Calculated properties

## InSe (#160), free-standing 2D crystal, 3 layers
PBE+D3(BJ) results
cleavage energy: 0.3 J/m2

## TaS2 (#166), free-standing 2D crystal, 3 layers
vdW-DF-cx results
cleavage energy: 0.5 J/m2

## ordered GaTe0.5Se0.5 (#160), free-standing 2D crystal, 2 layers
PET-OMat-S+D3(BJ) (machine-learned potential) results
cleavage energy: 0.3 J/m2

## CrSbS3 (#156), free-standing 2D crystal, 3 layers
rev-vdW-DF2 results
cleavage energy: 0.3 J/m2

## SnSb2Se2Te2 (#160), free-standing 2D crystal, 1 layer
PBE+D3(BJ) results
cleavage energy: 0.5 J/m2

## CeZrO2S2 (R3m), sheet, 1 layer
LDA results
cleavage energy: 0.2 J/m2

## PdTaNbS6 (Cm), sheet, 2 layers
PBE+D3(BJ) results
cleavage energy: 0.5 J/m2

## Hg2SiO4 (Fddd), sheet, 2 layers
PBE+D3(BJ) results
remark: doubtful
cleavage energy: 0.7 J/m2

## CuSnO2 (P4mm), sheet, 2 layers
PBE+D3(BJ) results
remark: doubtful
cleavage energy: 0.4 J/m2

## δ-GaSe, free-standing 2D crystal, 3 layers
PET-OMat-S+D3(BJ) (machine-learned potential) results
cleavage energy: 0.3 J/m2

## ordered SnSe0.75S1.25 (#8), free-standing 2D crystal, 1 layer
MACE-MPA-0+D3(BJ) (machine-learned potential) results
cleavage energy: 0.4 J/m2

## PbSi4C4Sn (#160), free-standing 2D crystal, 1 layer
rev-vdW-DF2 results
cleavage energy: 0.5 J/m2

## α-GeSe (#62), free-standing 2D crystal, 3 layers
rev-vdW-DF2 results
cleavage energy: 0.5 J/m2

## paraguanajuatite (Bi2Se3), free-standing 2D crystal, 2 layers
PBE+D3(BJ) results
cleavage energy: 0.4 J/m2

## PbGa2GeTe2 (#12), free-standing 2D crystal, 1 layer
r2SCAN+D3(BJ) results
cleavage energy: 0.3 J/m2

## ordered Hf0.5Ti0.5SeTe (#6), free-standing 2D crystal, 2 layers
r2SCAN+D3(BJ) results
cleavage energy: 0.4 J/m2

## α-PtO2 (#186), free-standing 2D crystal, 1 layer
MACE-MPA-0+D3(BJ) (machine-learned potential) results
cleavage energy: 0.7 J/m2

## Ti5AlI2 (#139), free-standing 2D crystal, 2 layers
PBE+D3(BJ) results
cleavage energy: 0.4 J/m2

## Pt4Tl2Bi3I3 (#8), free-standing 2D crystal, 1 layer
PET-MAD-S 1.6+D3(BJ) (machine-learned potential) results
cleavage energy: 0.4 J/m2

## ordered As2S1.5Se1.5 (#8), free-standing 2D crystal, 2 layers
PET-OMat-S+D3(BJ) (machine-learned potential) results
cleavage energy: 0.5 J/m2

## Bi2SSe2 (#166), free-standing 2D crystal, 2 layers
PBE+D3(BJ) results
cleavage energy: 0.4 J/m2

## 1T-HfSe2, free-standing 2D crystal, 2 layers
PBE+D3(BJ) results
cleavage energy: 0.5 J/m2

## TaWS4 (Cm), sheet, 2 layers
optB88-vdW results
cleavage energy: 0.5 J/m2

## CdI2-type HfS2, free-standing 2D crystal, 2 layers
PBE+D3(BJ) results
cleavage energy: 0.4 J/m2